Calculated properties

Tl4BrCl3 [Pm-3m, No. 221] by DFT (PBE) (remark: doubtful: it includes the strain energy of another functional's geometry) -> heat of formation -1.00 eV atom⁻¹
intermetallic Cu2Ag3Al [P2/m, No. 10] by PET-MAD-S 1.6 (machine-learned potential) -> heat of formation 0.06 eV atom⁻¹
In6Ga6P9SbAs2 [Pm, No. 6] by DFT-LDA (remark: doubtful: it includes the strain energy of another functional's geometry) -> heat of formation -0.24 eV atom⁻¹
SnGeBi4Te8 [P-1, No. 2] by rVV10 -> heat of formation -0.22 eV atom⁻¹
intermetallic CoAgAl2 [P4/mmm, No. 123] by DFT (PBEsol) -> heat of formation -0.34 eV atom⁻¹
Ni2Ga2S4BrCl3, sheet by DFT-LDA (remark: doubtful: it includes the strain energy of another functional's geometry) -> heat of formation -0.73 eV atom⁻¹
HfTaSn2S8 (hafnium tantalum tin sulfide) [P2/m, No. 10], sheet, 1 layer by rev-vdW-DF2 (remark: doubtful: it includes the strain energy of another functional's geometry) -> heat of formation -0.86 eV atom⁻¹
Ti2ZrCN2 [I4mm, No. 107] by vdW-DF-cx (remark: doubtful: it includes the strain energy of another functional's geometry) -> heat of formation -1.62 eV atom⁻¹
WGeSi [C2/m, No. 12] by PET-OMAD-S (machine-learned potential) -> heat of formation -0.23 eV atom⁻¹
intermetallic Pd5Au3 [I4/mmm, No. 139] by WC -> heat of formation -0.07 eV atom⁻¹
Y2CN3Br [Cmmm, No. 65] by DFT (PBE) -> heat of formation -1.34 eV atom⁻¹
BiSbI5Br, sheet by DFT (PBE) -> heat of formation -0.61 eV atom⁻¹